Calculations on the Bi₂Mg₄N(100) surface [I4/mmm] (6.5-Å-thick slab) with DFT-PBEsol yield a mean density of states in a window of roughly ±0.2 eV centred on E_F of 0.436 states/eV per atom. Calculations on the (100) surface of Ba2Au5Ga [I4mm] (16.3 Å film) with DFT (r2SCAN) (remark: doubtful) yield a mean density of states in a window of roughly ±0.2 eV centred on E_F of 0.326 states/eV per atom. With SOGGA, we obtain for the SnTi₅(100) surface [Cmmm] (8.0-Å-thick slab) a mean density of states in a window of roughly ±0.2 eV centred on E_F of 1.422 states/eV per atom. Calculations on the ordered LaTe₀.₇₅S₀.₂₅(112̄0) surface [R3̄m] (10.9-Å-thick slab) with N12 yield a mean density of states in a window of roughly ±0.2 eV centred on E_F of 1.335 states/eV per atom. With DFT-PBEsol, we obtain for the (11-20) surface of Co4NiAl3 [R3m] (5.2 Å film) a mean density of states in a window of roughly ±0.2 eV centred on E_F of 1.097 states/eV per atom, a near-E_F spin polarization of -62.83 % and a largest single-site spin moment (m_max) of 1.894 μ_B. Calculations on HgFeO [C2/m] with hybrid DFT (HSE06) yield a mean density of states in a window of roughly ±0.2 eV centred on E_F of 0.278 states/eV per atom, a near-E_F spin polarization of -25.92 % and a largest single-site spin moment (m_max) of 3.280 μ_B. Calculations on the NiPt₃Fe₄(110) surface [P4/mmm] (7.5-Å-thick slab) with HSEsol (remark: doubtful: the cells may be in different spin or electronic states, so their differences needn't come from the stated change) yield a mean density of states in a window of roughly ±0.2 eV centred on E_F of 0.306 states/eV per atom, a near-E_F spin polarization of -38.92 % and a largest single-site spin moment (m_max) of 3.520 μ_B. With DFT-PBEsol, we obtain for the (110) surface of Co2ZnSi [P4/mmm] (11.4 Å film) a mean density of states in a window of roughly ±0.2 eV centred on E_F of 0.737 states/eV per atom. Calculations on NiRuHfSi₂ [I4̄m2] with hybrid DFT (HSE06) yield a mean density of states in a window of roughly ±0.2 eV centred on E_F of 0.323 states/eV per atom. Calculations on the GaNbZr(100) surface [P4/nmm] (5.7-Å-thick slab) with r2SCAN+D3(BJ)-ATM yield a mean density of states in a window of roughly ±0.2 eV centred on E_F of 1.058 states/eV per atom. Calculations on the Rh₂W(101) surface [I4₁/amd] (7.6-Å-thick slab) with r2SCAN+SOC yield a mean density of states in a window of roughly ±0.2 eV centred on E_F of 0.818 states/eV per atom. Calculations on the RhLaPF(100) surface [P4/nmm] (7.8-Å-thick slab) with DFT (r2SCAN) yield a mean density of states in a window of roughly ±0.2 eV centred on E_F of 0.315 states/eV per atom.